DFT results

non-crystalline SiO2 with 4.1 surface OH groups per square nanometer, (cyclopentadienyl)tris(dimethylamido)hafnium adsorbed on a full inhibitor layer of methanesulfonic acid (bound by MeSO3H + OH* → CH3SO3* + H2O; 3.4 per nm²), surface cell area 1.45 nm²; r2SCAN+rVV10 (remark: not checked against measurements; one patch of a glass that a learned potential made; the slab has a lower form); molecular ΔE_ads (negative for binding): -0.74 eV
Si(100)-(2×1), with one OH and one H on each dimer, and every OH on the same side of the row, butanethiol adsorbed, 1.18 nm² cell; HSE06-D3(BJ)//r2SCAN+rVV10 (remark: not checked against measurements); molecular ΔE_ads (negative for binding): -0.71 eV
bare Ru(0001), tricarbonyl(trimethylenemethane)ruthenium adsorbed on a full inhibitor layer of acetic acid (bound by AcOH → C2H3O2* + ½ H2; 7.6 per nm²), 1.57 nm² cell; rev-vdW-DF2//r2SCAN+rVV10 (remark: not checked against measurements); molecular ΔE_ads (negative for binding): -0.30 eV
non-crystalline Al2O3 with 7.2 surface OH groups per square nanometer, bis(ethylcyclopentadienyl)ruthenium adsorbed on a full inhibitor layer of ethanol (bound by EtOH + OH* → C2H5O* + H2O; 5.4 per nm²), less one molecule per cell,, surface cell area 1.11 nm²; optB88-vdW//r2SCAN+rVV10 (remark: not checked against measurements; one patch of a glass that a learned potential made; the slab has a lower form); molecular ΔE_ads (negative for binding): -1.14 eV
amorphous HfO2 with 6.7 OH per nm², (cyclopentadienyl)tris(dimethylamido)hafnium adsorbed on a full inhibitor layer of butyl(dimethylamino)dimethylsilane (bound by SiMe2(nBu)(NMe2) + H* → SiC6H15* + C2H7N; 2.5 per nm²), 1.19 nm² cell; ωB97M-V//r2SCAN+rVV10 (remark: not checked against measurements; one patch of a glass that a learned potential made); molecular ΔE_ads (negative for binding): -0.88 eV
clean Co(0001) surface, HfCl4 adsorbed on a full inhibitor layer of ethanol (bound by EtOH → C2H5O* + ½ H2; 5.4 per nm²), surface cell area 1.47 nm²; rev-vdW-DF2//r2SCAN+rVV10 (remark: not checked against measurements; it binds more strongly between the inhibitors); molecular ΔE_ads (negative for binding): -0.32 eV
bare TiN(100), RuO4 adsorbed on a full inhibitor layer of HCOOH (bound by HCOOH → CHO2* + ½ H2; 5.6 per nm²), less one molecule per cell,, 1.78 nm² cell; optB88-vdW//r2SCAN+rVV10 (remark: not checked against measurements); molecular ΔE_ads (negative for binding): -4.17 eV
clean Cu(111) surface, isopropoxodimethylaluminium adsorbed, surface cell area 0.88 nm²; optB88-vdW//r2SCAN+rVV10 (remark: not checked against measurements); molecular ΔE_ads (negative for binding): -1.29 eV
clean Mo(110) surface, tetrakis(dimethylamido)hafnium adsorbed, surface cell area 1.12 nm²; RPBE//r2SCAN+rVV10 (remark: not checked against measurements); molecular ΔE_ads (negative for binding): -0.08 eV
non-crystalline TiO2 with 4.1 surface OH groups per square nanometer, tricarbonyl(trimethylenemethane)ruthenium adsorbed on a full inhibitor layer of acetylacetone (enol) (bound by Hacac + OH* → C5H7O2* + H2O; 2.0 per nm²), less one molecule per cell,, surface cell area 1.46 nm²; ωB97M-V//r2SCAN+rVV10 (remark: not checked against measurements; one patch of a glass that a learned potential made); molecular ΔE_ads (negative for binding): -0.85 eV
clean W(110) surface, tetrakis(tert-butoxo)hafnium adsorbed, surface cell area 1.48 nm²; rev-vdW-DF2//r2SCAN+rVV10 (remark: this method missed its lab check on desorption); molecular ΔE_ads (negative for binding): -2.69 eV
Cu2O(100) with 5.6 bridging OH per nm² (a model of copper's native oxide), acetylacetone (enol) adsorbed, 1.43 nm² cell; optB88-vdW//r2SCAN+rVV10 (remark: not checked against measurements); molecular ΔE_ads (negative for binding): -0.92 eV
a-Si2N2O with mixed termination (1.7 NH2 + 3.4 OH + 3.4 NH per nm²), RuO4 adsorbed, surface cell area 1.18 nm²; rev-vdW-DF2//r2SCAN+rVV10 (remark: not checked against measurements; an electron probably moves on adsorption; one patch of a glass that a learned potential made; the slab has a lower form); molecular ΔE_ads (negative for binding): -0.41 eV
W native oxide, modeled as a-WO3 with 4.1 OH/nm², bis(dimethylamino)dimethylsilane adsorbed, surface cell area 1.46 nm²; ωB97M-V//r2SCAN+rVV10 (remark: not checked against measurements; one patch of a glass that a learned potential made); molecular ΔE_ads (negative for binding): -1.29 eV
NH2/NH-terminated amorphous Si3N4 (4.3 NH2/nm², 4.3 NH/nm²), HfCl4 adsorbed on a full inhibitor layer of methanesulfonic acid (bound by MeSO3H + NH2* → CH3SO3* + NH3; 3.4 per nm²), less one molecule per cell,, surface cell area 1.16 nm²; ωB97M-V//r2SCAN+rVV10 (remark: not checked against measurements; a better pose may have been missed; one patch of a glass that a learned potential made; the slab has a lower form); molecular ΔE_ads (negative for binding): -1.31 eV
Si0.5Ge0.5(100)-(2×1), with one Cl on each dimer atom, BCl3 adsorbed, 1.22 nm² cell; optB88-vdW//r2SCAN+rVV10 (remark: not checked against measurements; one random arrangement of the alloy); molecular ΔE_ads (negative for binding): -0.34 eV